Simulation summary

Task: estimate the r²SCAN+rVV10 result for C10H14Cl4N4Zn (C2/c).
Answer: energy separation between the two highest valence bands 0.00 eV

Task: estimate the r²SCAN+rVV10 result for LaY2ScSe6 (R3).
Answer: me* in the ab plane 1.4 m_0 and me* along c 3.1 m_0

Task: estimate the r²SCAN+rVV10 result for RbHoTe2 (R-3m).
Answer: principal EFG component Vzz at the Rb site -3.63 ×10²¹ V/m², Rb quadrupolar asymmetry parameter ηQ 0.00, absolute value of eQV_zz/h at the rubidium nucleus 11.7 MHz, Rb NQR frequency ν_NQR (highest line) 5.87 MHz, principal EFG component Vzz at the Te site -0.64 ×10²¹ V/m² and Te quadrupolar asymmetry parameter ηQ 0.00

Q: What does r²SCAN+rVV10 give for VO3H (P21/m)?
A: The mh at 2° to [100] is 5.4 m_0, the hole effective mass along the b axis is 7.6 m_0 and the valence-band hole effective mass at an angle of 2° to the reciprocal axis c* is 43 m_0.

Task: estimate the r²SCAN+rVV10 result for LaBi3Se6 (P21/m).
Answer: average Bader charge of La 1.84 e, average Bader charge of Bi 1.16 e and average Bader charge of Se -0.89 e

Q: What does r²SCAN+rVV10 give for Na2TlPSe4 (P-421c)?
A: The mean Bader basin volume V_Bader of Na is 9.8 Å^3, the mean Bader basin volume V_Bader of Tl is 29.9 Å^3, the mean Bader basin volume V_Bader of P is 14.8 Å^3 and the mean Bader basin volume V_Bader of Se is 34.7 Å^3.

Q: What does r2SCAN give for Ba4ZrO6 (R-3c)?
A: The me* in the ab plane is 5.1 m_0 and the me* along c is 7.4 m_0.

Task: estimate the HSE06 result for MnRhTaO6 (P42nm).
Answer: max. abs. magnetic moment per Mn atom (within atomic spheres) 2.63 μ_B

Task: estimate the r2SCAN result for Y2CoIr3P4 (P-4m2).
Answer: absolute value of the spin moment μS at the Co site (SOC included) 1.20 μ_B

Task: estimate the r2SCAN result for Pt3Si4 (C2/m).
Answer: interband part of Im ε(ω) at a photon energy of 0.5 eV 40, interband part of Im ε(ω) at a photon energy of 0.75 eV 39, interband part of Im ε(ω) at a photon energy of 1 eV 20, interband part of Im ε(ω) at a photon energy of 1.25 eV 13, interband part of Im ε(ω) at a photon energy of 1.5 eV 12 and interband part of Im ε(ω) at a photon energy of 2 eV 12

Task: estimate the r²SCAN+rVV10 result for Tl3La2BiSe6 (C2/m).
Answer: volume per atom 31.0 Å³ per atom

Q: What does r2SCAN give for La2MgGe2 (P4/mbm)?
A: The real relative permittivity (n² − k²) at 633 nm is 12 and the ε2 at 633 nm is 22.

Q: What does r2SCAN give for CaIrSb (Pnma)?
A: The D(EF) is 0.47 per eV per atom.

Q: What does r2SCAN give for Ni3Ir (Pm-3m)?
A: The magnetic polarization J is 0.83 T and the spin polarization at the Fermi level is -60 %.

Task: estimate the r2SCAN result for Mg8Cu2Al4Si7 (Pm).
Answer: D(EF) 0.22 per eV per atom

Task: estimate the r2SCAN result for Ti2WZn (P4/mmm).
Answer: avg. Im ε_inter for λ from 800 to 2500 nm 28

Task: estimate the r2SCAN result for K2CrO4 (Pnma).
Answer: average Bader charge of K 0.88 e, average Bader charge of Cr 2.15 e and average Bader charge of O -0.98 e

Q: What does r²SCAN+U give for CuAl6(PO4)4(OH)8·4H2O (P-1)?
A: The P 3p PDOS per atom integrated over occupied states is 1.1, the centre of gravity of the occupied P 3p states with respect to the top of the valence band is -5.16 eV, the O 2p PDOS per atom integrated over occupied states is 5.1 and the centre of gravity of the occupied O 2p states with respect to the top of the valence band is -3.20 eV.

Q: What does r²SCAN+U give for ZnFeGe2O6 (C2/c)?
A: The bulk modulus B is 112 GPa.

Task: estimate the r2SCAN result for thortveitite-type Ca2As2O7.
Answer: average Bader charge of Ca 1.66 e, average Bader charge of As 2.89 e and average Bader charge of O -1.30 e

Q: What does r²SCAN+rVV10 give for TlAg2OsCl8 (P-1)?
A: The net spin moment is 0.00 μB per atom.

Task: estimate the r²SCAN+rVV10 result for CaAg2SnS4 (I-42m).
Answer: energy above the convex hull 80 meV/atom, E_coh 3.83 eV atom⁻¹, crystal density 4.15 g/cm3 and formation enthalpy with spin-orbit coupling -0.789 eV atom⁻¹

Q: What does r2SCAN give for Ru6ZnSi5 (Immm)?
A: The ρλ along the worst axis is 15.3 ×10⁻¹⁶ Ω m².

Q: What does r2SCAN give for Pd3CuAu2 (Cmmm)?
A: The Pd 4d PDOS per atom integrated over occupied states is 9.4, the Pd 4d-band center vs. EF (occupied states) is -2.19 eV, the Cu 3d PDOS per atom integrated over occupied states is 9.8, the Cu 3d-band center vs. EF (occupied states) is -1.97 eV, the Au 5d PDOS per atom integrated over occupied states is 9.7 and the Au 5d-band center vs. EF (occupied states) is -4.12 eV.